Computed values

OH-functionalized amorphous SiO2 (4.1 groups/nm²), reaction O-H* + O-SnMe(NMe2)2* → (O)2SnMe(NMe2)* + HNMe2 (later ligand exchange; following O-H* + SnMe(NMe2)3 → O-SnMe(NMe2)2* + HNMe2; the grafted Sn is bonded to one O of the surface), 1.45 nm² cell
functional: HSE06-D3(BJ)//r2SCAN+rVV10
remark: not checked against measurements; one patch of a glass that a learned potential made
reaction energy (to the separated products): 0.63 eV
reaction energy (to the separated products, at the best site found): 0.49 eV
reaction energy (to the adsorbed products, before desorption): -0.32 eV
desorption energy of the gaseous product: 0.95 eV

CF2C(O)O* → CF2* + CO2* on Rh(100)
functional: rev-vdW-DF2
remark: not checked against measurements
reaction energy (each species adsorbed separately): -0.34 eV

the reaction IrO(CH2CHCH2)* → Ir(CH2CHCH2)* + O* on Ir(100)
functional: RPBE//rev-vdW-DF2
remark: this method puts whole depositions too far uphill
reaction energy (each species adsorbed separately): -0.07 eV